Computed values

Within r2SCAN, LuY₃O₆ (C2) is found to have a formation enthalpy of -3.9 eV per atom.

Within r2SCAN, DyCo₃B₂ (P6/mmm) is found to have an average on-site force constant of Dy of 151 N/m, an average on-site force constant of Co of 222 N/m and an average on-site force constant of B of 171 N/m.

Holes in Ag2CrO4 (Fd-3m) was studied in r2SCAN+SOC (remark: The undoped crystal's own electrons and holes change the coefficient by 10 μV/K or more up to 10¹⁸ per cm³ at 900 K, and the second set's often at heavier doping and lower temperature too. Those values hang on the gap, and on giving electrons and holes the same relaxation time. r2SCAN usually makes a gap too narrow. HSE06 gives these bands a gap of 2.42 eV), where its 900 K Seebeck coefficient when doped to 1e+18 carriers per cubic centimeter equals 775 μV/K, its 900 K Seebeck coefficient when doped to 1e+19 carriers per cubic centimeter equals 614 μV/K, its 900 K Seebeck coefficient when doped to 1e+20 carriers per cubic centimeter equals 417 μV/K and its 900 K Seebeck coefficient when doped to 1e+21 carriers per cubic centimeter equals 228 μV/K.

In₆S₇ (P2₁/m) was studied in r2SCAN+SOC (remark: The undoped crystal's own electrons and holes change the coefficient by 10 μV/K or more up to 10¹⁸ per cm³ at 600 K and up to 10¹⁹ at 900 K, and the second set's often at heavier doping and lower temperature too. Those values, of which some even have their sign reversed, hang on the gap, and on giving electrons and holes the same relaxation time. r2SCAN usually makes a gap too narrow. HSE06 gives these bands a gap of 0.81 eV), where its intrinsic σ/τ at 300 K equals 0.00014 ×10¹⁸ per Ω m s, its intrinsic σ/τ at 600 K equals 0.037 ×10¹⁸ per Ω m s and its intrinsic σ/τ at 900 K equals 0.31 ×10¹⁸ per Ω m s.

Within r2SCAN+rVV10, Cs₅TlCl₆ (C2/m) is found to have a frequency of the highest phonon mode of 165 cm⁻¹, a highest zone-center longitudinal optical phonon frequency of 165 cm⁻¹, an average phonon frequency of 81 cm⁻¹, a ΘD from the first moment of the phonon DOS of 154 K, a largest phonon band gap of 16 cm⁻¹ and a vibrational zero-point energy of 15.0 meV/atom.

MgInGaF₆ (P312) was studied in r2SCAN, where its average volume per atom equals 16 Å^3/atom.

Within r2SCAN and r2SCAN+rVV10, ordered CuGa₀.₅Al₀.₅Te₂ (I4̄) (remark: signs depend on the cell's orientation) is found to have a 41 component of the linear electro-optic tensor r of -4.49 pm/V, a 63 component of the linear electro-optic tensor r of -4.43 pm/V, a 51 component of the linear electro-optic tensor r of -0.04 pm/V and a 13 component of the linear electro-optic tensor r of 0.00 pm/V.

L10 TiRh was studied in r2SCAN, where its dω/dP of the highest-frequency phonon equals 2.8 cm-1/GPa, its Gruneisen parameter of the highest phonon mode equals 2.91, its minimum phonon Gruneisen parameter with a low-frequency cutoff of 50 cm-1 equals 2.66 and its bulk modulus (K) equals 205 GPa.

Within r2SCAN, B₂SeS₂ (I4₁md) (at 300 K) is found to have an a-axis phonon thermal conductivity κph of 16 W/(m·K), a lattice thermal conductivity along the b axis of 16 W/(m·K) and a c-axis lattice thermal conductivity of 17 W/(m·K).

Within r2SCAN and HSE06, Y₅Nb₂O₁₂ (C2/m) is found to have a total (electronic + ionic) dielectric constant of 17.

Ca₆SnO₈ (Fm3̄m) was studied in r2SCAN (remark: without LO-TO splitting), where its highest optical phonon frequency at Γ equals 544 cm⁻¹.

Y₃PN₅ (I4/mcm) was studied in r2SCAN, where its dω/dP of the highest-frequency phonon equals 4.3 cm-1/GPa, its Gruneisen parameter of the highest phonon mode equals 0.74, its minimum phonon Gruneisen parameter with a low-frequency cutoff of 50 cm-1 equals 0.4 and its bulk modulus (K) equals 167 GPa.

Cu₂HgSnTe₃Se (Cm) (at 300 K) was studied in r2SCAN+rVV10, where its median free path ℓ of the phonons that carry heat equals 72 nm, its κ-weighted median phonon speed equals 1.6 km/s and its thermal-conductivity-weighted median phonon lifetime equals 43 ps.

Ca₃MgSe₄ (P4/mmm) was studied in r2SCAN+rVV10 (remark: without LO-TO splitting), where its highest optical phonon frequency at Γ equals 240 cm⁻¹.

Within r2SCAN, ordered Mg₀.₂Zn₀.₈Se (P3m1) is found to have a Zn–Se nearest-neighbor distance of 2.45 angstrom and a Mg–Se nearest-neighbor distance of 2.52 angstrom.

NiCo₅O₁₂ (P1̄) was studied in r2SCAN+U+rVV10 and HSE06, where its highest polar longitudinal optical phonon frequency equals 730 cm⁻¹.